Simulation summary

| Crystal | Space group | Case | Method | Remark | N↑ − N↓ summed over all Hf atoms [electrons] | N↑ − N↓ summed over all N atoms [electrons] | N↑ − N↓ summed over all O atoms [electrons] | N↑ − N↓ summed over all Ta atoms [electrons] |
|---|---|---|---|---|---|---|---|---|
| monoclinic hafnium dioxide | P2_1/c, no. 14 | complex of substitutional Ta on the Hf site and N in an interstitial position, q = +1, S = 1/2, approximately C1 symmetry | PBEsol on HSE06 geometries | this charge is never the stable one | 0.03 | 0.47 | 0.51 | -0.01 |